Calculated properties

In2Te5O13 (P-1) | r²SCAN+rVV10 | density ρ 6.22 g/cc | formation energy with respect to competing phases 10 meV per atom | crystal binding energy relative to isolated atoms 4.08 eV atom⁻¹
Lu2ReIr3 (P6_3/mmc) | phonons alone in r²SCAN, at 300 K | electronic mean free path ℓ at T = 300 K calculated with r²SCAN 2.6 nm
Ba2NiIr (Amm2), (001) surface, no spin | DFT (LDA) | surface energy σ 0.4 J/m^2
κ-Hf9W4Ni | DFT-r2SCAN | total magnetic moment per atom 0.0 μB/atom
Ca7TiIr16O48 (C2/m) | DFT-r2SCAN (remark: the magnetic order is undecided) | largest atomic magnetic moment 0.72 μ_B | saturation magnetic polarisation Js 0.00 T | min(E_non-FM) − EFM -27 meV per magnetic atom
Ra4In6O13 (Iba2) | DFT-HSE06 | total magnetic moment per atom 0.0 μB/atom
MgHg2Cd2Te5 (I-4m2), (001) surface | DFT-r2SCAN | surface energy σ 0.1 J/m^2
RbInO (C2/m) | G0W0 from r²SCAN | calculated fundamental band gap from G₀W₀ 1.87 eV
Hf2CdC (P6_3/mmc) | DFT-r2SCAN | cell volume per atom 18 Å3/atom
V4MoMn(110) (P4/mmm) | DFT-r2SCAN | surface energy σ 2.5 J/m^2
(CS2)(S12) (R-3m), (01-11) facet | r²SCAN+rVV10 | surface energy σ 0.1 J/m^2
MgHg2S3 (Imm2) | r²SCAN+rVV10 | cell volume per atom 24 Å3/atom